Computed values

## diamond cubic Si (space group Fd-3m), pair made of a substitutional Al impurity and a substitutional B impurity, charge -1, spin 1/2, about C3v symmetry, nucleus: Si with 4 Si at 2.36 to 2.37 Å, 5.75 Å from the atom with the most spin, mean of 3 alike
r2SCAN on HSE06 geometries results
remark: probably depends on the cell's size; the isotropic part lacks core polarization
²⁹Si isotropic hyperfine coupling constant: -3.77 MHz
axial component b of the ²⁹Si hyperfine tensor (A∥ = a + 2b): -1.45 MHz